Calculated properties

When a S substitutional on O in quartz-type germanium dioxide (total spin moment of 0 μB in the +2 charge state and 1 μB in the +1 charge state, with a metastable structure in the +2 charge state) is calculated with HISS (remark: the same atoms are lower as another defect), the ΔQ (+2/+1) is 9.99 amu^½ Å and the maximum atomic displacement between charge states +2 and +1 is 1.16 Å.
We ran DD-r²SCAN on an As substitutional on O in baddeleyite (zirconia) (O site with 3 Zr ligands, mean bond length 2.09 Å, net spin moment 1 μB when the charge is 0 and 0 μB when it is -1) (remark: it has rearranged away from the named sites; one charge is never the lowest (negative U)) and found that its ΔQ (0/-1) is 2.15 amu^½ Å and its maximum atomic displacement between charge states 0 and -1 is 0.15 Å.
We ran HSE06 on an O vacancy near the interface of HfO2 on Ge(001) (3.4 Å into the amorphous HfO2 from interface 1, the upper (001) face of Ge against HfO2, at a site bonded to 3 Hf) (remark: one site in one model; includes a wider rearrangement of the stack; the defect moves or rebonds away from this site; a lower structure may be missing; this method missed its lab check; includes rebonding) and found that its ΔQ (+2/0) is 16.9 amu^½ Å.
We ran HSE06 on Pb on Zn's site in zinc-blende ZnSe [F-43m] (net spin 0 μB at charge +2 and 1 μB at charge +1) and found that its ΔQ (+2/+1) is 2.63 amu^½ Å and its maximum atomic displacement between charge states +2 and +1 is 0.12 Å.